Calculated properties

At the DFT (r2SCAN) level, alpha-lithium antimonide shows an average Li Bader charge of 0.86 e and an average Sb Bader charge of -2.59 e.
According to DFT (r2SCAN), Ti$_{2}$VTe$_{4}$ in Cm has a magnitude of the spin contribution to the vanadium magnetic moment in the presence of SOC of 2.33 μ_B.
At the DFT (r2SCAN) level, strontium orthogermanate in P2$_{1}$/m shows a conduction-band density-of-states effective mass of 0.44 m_e, a conduction-band effective DOS at 300 K of 7.2e+18 cm^-3, an E$_{CB2}$ − E$_{CB1}$ of 2.00 eV, an effective mass (holes) of 3.0 m_e, a hole density-of-states effective mass of 6.2 m_e and an effective density of states at the valence band edge at 300 K of 3.9e+20 cm^-3.
According to DFT (r2SCAN), Cu$_{6}$Au$_{2}$Zn in C2/m has an average Bader volume of Cu of 11.9 Å^3, an average Bader volume of Au of 19.1 Å^3 and an average Bader volume of Zn of 11.7 Å^3.
At the r²SCAN shifted to the HSE06 gap level, K$_{3}$Ir(CN)$_{6}$ in Pbcn shows a refractive index at 589 nm for light polarized along a of 1.66, a refractive index along the b axis at 589 nm of 1.68 and a refractive index n in the crystallographic c direction at λ = 589 nm of 1.67.
At the hybrid DFT (HSE06) level, Au₃AlBi₂ in Pm shows a theoretical energy gap including spin-orbit interaction of 0.00 eV.
At the r²SCAN+rVV10 level, AcMgGeI in R-3m shows an electron effective mass of 0.58 m_e.
According to DFT (r2SCAN), Ag$_{2}$ZnScF$_{7}$ in Imm2 has an average Ag Bader charge of 0.81 e, an average Zn Bader charge of 1.54 e, an average Sc Bader charge of 2.25 e and an average F Bader charge of -0.77 e.
At the hybrid DFT (HSE06) level, CoRhSe$_{4}$ in P2/m shows a theoretical energy gap of 0.00 eV.
At the DFT (r2SCAN) level, AgAuTa2S4 in P-3m1 shows a formation energy of -0.90 eV atom⁻¹.
At the r²SCAN+rVV10 level, Cs2Li2PaS4 in C2/m shows a minimum lithium–sulfur bond distance d$_{min}$ of 2.42 Å, a minimum protactinium–sulfur bond distance d$_{min}$ of 2.73 Å and a minimum cesium–sulfur bond distance d$_{min}$ of 3.53 Å.
At the DFT (r2SCAN) level, TiMnNi2Pt2Al2 in P-4m2 shows a plasma frequency ω$_{p}$ of 4.49 eV, a square root of the mean-square Fermi velocity of 4.22 ×10⁵ m/s, a ρ$_{0λ}$ product of 11.2 ×10⁻¹⁶ Ω m², a smallest principal plasma frequency of 2.85 eV, a largest intraband plasma frequency of 5.12 eV and a ρ$_{0λ}$ along the best axis of 8.80 ×10⁻¹⁶ Ω m².
At the DFT (r2SCAN) level, Cu2CdB2O6 in P21/c shows a stiffness matrix element C$_{46}$ of 29.0 GPa.
At the DFT (r2SCAN) level, ordered K$_{0.5}$Na$_{0.5}$OH in I4/mcm shows a V$_{zz}$(K) of 0.90 ×10²¹ V/m², a K quadrupolar asymmetry parameter η$_{Q}$ of 0.00, a K NQCC (absolute value) of 1.32 MHz, a max. NQR freq. (K) of 0.658 MHz, a V$_{zz}$(Na) of -1.29 ×10²¹ V/m² and a Na quadrupolar asymmetry parameter η$_{Q}$ of 0.00.
According to hybrid DFT (HSE06), RbCuMnS$_{2}$ in I$\bar{4}$m2 has a theoretical energy gap of 3.00 eV.
At the DFT (r2SCAN) level, SrMg$_{2}$In$_{6}$ in Immm shows a volume-normalised absorption cross-section of a small spherical particle in water over 400–700 nm of 10 μm²/μm³ and a volume-normalised absorption cross-section of a small spherical particle in water over 700–1350 nm of 4.3 μm²/μm³.